Compound  Space group  Case  Functional  Remark  Result
MoP  P-6m2  free-standing 1.78 nm thick (11-20) film, 11 atomic layers  DFT-r2SCAN  magnetic here, unlike the bulk, perhaps spuriously; functionals differ widely on its moments  N(E_F) 0.456 states/(eV atom)
TaN  Fm-3m  randomly placed C atoms on N sites, 2.9 per 100 lattice sites, or 6% of the N sites  r2SCAN on PBEsol geometries  the perfect host distorts too  N(E_F) 0.27 states/(eV atom)
WC  P-6m2  free-standing 0.65 nm diameter [10-10] nanowire, 16 atoms per repeat, as W8C8  PBEsol on rescaled r2SCAN geometries  functionals differ widely on its moments  smeared DOS at E_F (Fermi level inside the gap) 0.0097 states/(eV atom)
Rh  No. 225  substrate-free layer, 0.76 nm thick, parallel to the (100) plane, 4-atomic-layer slab, ordered O adsorption on the top side at a coverage of 6.9 × 10¹⁴ atoms/cm²  DFT-r2SCAN  -  density of states at the Fermi energy per conductor atom 1.66 states/(eV atom)